| formula | symmetry | case | functional | remark | result |
|---|---|---|---|---|---|
| HfCp2Cl2 adsorbed on amorphous SiO2 with 4.1 OH per nm² | - | coverage 0.69 per nm², intact | rev-vdW-DF2//r2SCAN+rVV10 | the same calculation in r2SCAN+rVV10 missed its lab check; one small patch, and a learned potential made the glass; the surface is metastable, as it has a lower form | adsorption energy E_ads (negative = exothermic) -1.16 eV |
| Mo(110) (clean surface) | - | reaction MoO2Cl2 → MoO2Cl* + Cl* at a full inhibitor layer of pivalic acid (bound by tBuCOOH → C5H9O* + O* + ½ H2; 2.6 per nm²), 1.54 nm² cell, gas at 10 Pa | transition-state theory on optB88-vdW//r2SCAN+rVV10 | not checked against measurements; from a constrained structure, not a true saddle; the product can fall back, so it assumes a further step that takes 1 s; the top may be a constrained point on the way into the layer; with estimated vibrations | log10(r_net / s⁻¹) per site at 250 °C, competing reactions neglected -3.8; log10(r_net / s⁻¹) per site at 400 °C, competing reactions neglected -6.2; log10(r_net / s⁻¹) per site at 550 °C, competing reactions neglected -7.6 |
| freestanding (101)-oriented ZrO2 thin film 8 cation layers thick, cut from the ferroelectric orthorhombic Pca2_1 phase | - | polar axis c, with 3 HCl taken up on each face per 37 Å² cell | r2SCAN+rVV10 | not checked against measurements; it may have no barrier to the lower form; sensitive to the arrangement of H; only metastable; the k-mesh can miss a band edge | depth of the bulk conduction band minimum below the vacuum level of the positive polar face 4.24 eV; electron affinity from the bulk CBM at the negative polar surface 4.61 eV |
| Si(100)-(2×1) slab fully H-capped at the dimers, one H per dimer atom | - | etch step (*Si)2(*SiH)SiH + Br2(g) → (*Si)2(*SiH)SiBr + HBr(g) (Br2 replacing H), 1.18 nm² cell | HSE06-D3(BJ)//r2SCAN+rVV10 | r2SCAN+rVV10 missed its lab check on barriers; a lower path may exist; a spin crossing wasn't calculated; a structure isn't fully relaxed; its electronic state is in doubt; other bonds change too; the saddle covers only part of the step | forward barrier measured from an intermediate 1.69 eV; energy of the TS referenced to the separated reactants 0.58 eV; barrier for the reverse step, starting from the adsorbed products 2.86 eV |
| rearranged form of fluorinated monoclinic HfO2(-111), with F, after replacing 4.6 O per nm² by 2 F each | - | reaction O(surface) + 2 HF(g) → 2 F(surface) + H2O(g), 1.31 nm² cell | RPBE//r2SCAN+rVV10 | not checked against measurements; a rebuilt layer, which a real surface needn't reach | mean reaction energy between zero coverage and this coverage -1.09 eV; mean ΔE_rxn from 3.1 nm⁻² up to this coverage -1.20 eV |
| a 5-layer stack of MoS2 in AbA CaC AbA BcB CaC stacking | - | sites lettered from the bottom, anions in capitals | optB86b-vdW | not checked against measurements | valence band maximum with respect to the top-surface vacuum level -5.589 eV; vacuum-aligned CBM (top-side vacuum reference) -4.639 eV |
| substitutional N on the O site in amorphous In-Ga-O (In:Ga = 1:1) | - | at an O site originally bonded to Ga at 1.84 Å, Ga at 1.86 Å, In at 2.08 Å | HSE06 | a learned potential made the glass; not checked against measurements, and a related check on crystals missed; one site in one model | reaction energy Er for occupying the vacant O site from ½N2 (charge state going from 0 to -1, electron chemical potential at the CBM, negative if downhill) 0.55 eV; reaction energy Er for occupying the vacant O site from ½N2 (charge state going from +2 to -1, electron chemical potential at the CBM, negative if downhill) 1.33 eV |
| beta-silicon nitride | - | Fe at an interstitial site, net spin 2 μB at charge 0 and 3 μB at charge -1, in a metastable form at charge -1 | DD-r2SCAN | - | charge-state transition level (0/1-) referenced to the VBM 5.71 eV; charge-state transition level (0/1-) under the CBM 1.24 eV |
| one Cu atom on suspended single-layer 1H-TaS2 with two vertically aligned S vacancies, one per face | - | where it lands | rev-vdW-DF2 | - | Bader partial charge of copper -0.19 e; Hirshfeld magnetic moment of Cu 0.06 μ_B; total magnetisation 1.14 μ_B; shortest Cu–Ta interatomic distance 2.64 angstrom |
| Ni adatom on Si-terminated fluorite NiSi2(111) | - | ideal cut, lowest-energy termination | PBEsol + transition-state theory with r2SCAN vibrations | the same calculation in r2SCAN missed its lab check on pure metals' adatoms; which defect holds an off-stoichiometry is unsure; a lower path may exist; this ideal face wouldn't be stable in equilibrium | log₁₀ δD (surface mass transport, cm³/s, 100 °C, stoichiometric) -45.8; log₁₀ δD (surface mass transport, cm³/s, 300 °C, stoichiometric) -32.9; log₁₀ δD (surface mass transport, cm³/s, 400 °C, stoichiometric) -29.3 |
| fluorine–iodine neutral-atom pair in isolation | - | lowest electronic state found, classical scattering by the repulsive part of the potential, F striking I at rest, by laboratory energy | scalar-relativistic r2SCAN | not checked against measurements | nuclear stopping cross section at 115 eV 84.4 eV Å²; nuclear stopping cross section at 345 eV 157 eV Å²; nuclear stopping cross section at 1150 eV 255 eV Å²; nuclear stopping cross section at 3449 eV 355 eV Å² |
| O vacancy with 2 added H atoms near the amorphous Al2O3/amorphous In3GaZn2O8 interface | - | 0.4 Å into the amorphous Al2O3 from interface 2 | r²SCAN | one site in one model; the passivant doesn't stay bonded at the defect; the defect moves or rebonds away from this site; its depth differs with its charge; this method missed its lab check | length of the O-H bond, charge +4 0.979 angstrom; harmonic O-H stretch wavenumber, charge state +4 3520 1/cm; anharmonic ν̃(O–H) stretch, charge state +4 3311 1/cm; O-D stretch frequency in the harmonic approximation, charge state +4 2563 1/cm; anharmonic O-deuterium stretching vibrational frequency in the +4 charge state 2451 1/cm |
| amorphous Ga-Zn-O with Ga:Zn = 1:5 | - | O atom (neighbours Ga at 1.85 Å (which has 4 O), Zn at 1.88 Å (4 O), Zn at 1.91 Å (4 O)), defect-free, quenched sample 2 | HSE06 ΔSCF on r2SCAN geometries | not checked against measurements; a learned potential made the glass | ΔEB(O 1s) with respect to the pristine-film O average -0.04 eV |
| zinc-blende InP | F-43m | interstitial P, charge +2, spin 1/2, about C3v symmetry, nucleus: P with 1 P at 2.34 Å and 4 In at 2.63 to 2.75 Å, 2.34 Å from the atom with the most spin, mean of 3 alike | r2SCAN on HSE06 geometries | this charge is never the stable one; the isotropic part lacks core polarization | isotropic hfcc a(³¹P) 79.0 MHz; ³¹P dipolar HFC A_dip (A∥ = A_iso + 2A_dip) 24.2 MHz |
| the aqueous conversion of [Hf(C2O4)(OH)4]²⁻ (distorted octahedral, singlet, ligand bound by 2 carboxyl O) to [Hf(C2O4)(OH)4(H2O)]²⁻ (pentagonal bipyramidal, singlet, ligand bound by 2 carboxyl O) | - | balanced by liquid water; ligand, in any protonation state: oxalate | PBE0-D3(BJ)/SMD//B3LYP-D4 with no outer waters | not checked against measurements | Gibbs energy change under standard-state conditions at 25 °C 31.3 kJ mol⁻¹ |
| SiH2Cl2 adsorbate on a bare β-Ga2O3(010) slab | - | coverage 0.73 per nm², intact | HSE06-D3//r2SCAN+rVV10 | not checked against measurements; the surface is metastable, as it has a lower form; at best metastable, as a reacted form is lower in r2SCAN+rVV10 | adsorption energy E_ads (negative = exothermic) -2.17 eV |
| near-surface F out-diffusion in C54-TiSi2(111) (Si-terminated) | - | axes a < b < c, 1.5 F atoms/nm², from its most stable site up to 2.15 Å deep to that on the surface | rev-vdW-DF2 + harmonic transition-state theory | not checked against measurements; the clean surface is partly reconstructed; almost no barrier, so only a formal rate | decimal logarithm of the rate constant k in reciprocal seconds at 200 °C 12.6; decimal logarithm of the rate constant k in reciprocal seconds at 300 °C 12.7; decimal logarithm of the rate constant k in reciprocal seconds at 400 °C 12.7 |
| AlN in the NaCl (B1) structure containing 41.7% scandium on the metal sites | - | stress-free, one quasi-random Al28Sc20N48 cell | HSE06 on r2SCAN+rVV10 geometries | not checked against measurements | VBM position with the wurtzite VBM as zero, anion-aligned 1.18 eV; conduction-band offset relative to the wurtzite phase, aligned at the anions -1.20 eV |
| bare Ru(0001) slab | - | N atom (in C8H20N2Si; bonded to H, C and Si) of reacted SiH2(NHtBu)2 (split into C8H21N2Si (on Ru) and H (on Ru)), coverage 0.63 per nm² | r2SCAN on r2SCAN+rVV10 geometries | other products may be lower | N Bader charge (ground state) -1.57 e; net Bader charge of the core-ionized nitrogen atom, core-hole charge included -1.39 e; increase in the adsorbate's Bader electron population with the core hole (an overestimate of the charge transfer) 0.65 |
| gas-phase reaction In(SH)3 → In(SH)2 + SH | - | - | PBE0-D3(BJ) | - | reactant In-S distance to the leaving group 2.378 angstrom; overall Wiberg-Mayer bond order between the leaving ligand and the rest of the complex 1.01; relaxed bond stiffness (inverse compliance) of the bond being cleaved 188 N/m; Bader charge of the leaving ligand in the reactant -0.43 e; electronic dissociation energy to frozen fragments 309 kJ mol⁻¹ |
| amorphous InGaZnO4 | - | O atom (bonded to 3 In and 1 Ga at 1.96 to 2.28 Å), defect-free, quenched sample 4 | r2SCAN with semicore states | such values missed their lab check; a learned potential made the glass; the sign means little, as η is near 1 | nuclear quadrupole coupling constant C_Q of ¹⁷O -1.70 MHz |
| Si vacancy near the interface of HfO2/SiO2 on Si0.75Ge0.25(001) strained to Si | - | 1.7 Å into the Si0.75Ge0.25 from interface 1, the upper (001) face of Si0.75Ge0.25 against SiO2, at a site bonded to 1 Ge + 3 Si | TASK | one site in one model; one charge is only metastable; a nearby site is lower; a lower state of another sort isn't counted; includes a wider rearrangement of the stack; the same calculation in HSE06 missed its lab check | (+1/0) charge transition level above the VBM of Si0.75Ge0.25 -0.36 eV |
| fluorite AuAl2(110) under a thin melt-quenched SiO2 layer | - | layer of 39 atoms per nm², mean of 2 samples, 153 Å² surface cell | PBEsol with spin–orbit coupling + Boltzmann transport | the same calculation in r2SCAN missed its lab check on pure metals; a learned potential made the layer; the bare face reconstructs in this cell | surface diffuseness 1 − p (0 = fully specular) 0.817; dρ/d(1/t) per surface in the thick-film limit, averaged over transport directions 16.30 μΩ cm nm; dρ/d(1/t) per surface in the thick-film limit, J ∥ [1-10] 18.03 μΩ cm nm; dρ/d(1/t) per surface in the thick-film limit, J ∥ [001] 14.58 μΩ cm nm |
| gas-phase reaction TeBr2 → TeBr + Br | - | - | ωB97M(2)//PBE0-D3(BJ) | spin-orbit coupling is treated only roughly | bond dissociation enthalpy (BDE) at 298 K 199.8 kJ mol⁻¹ |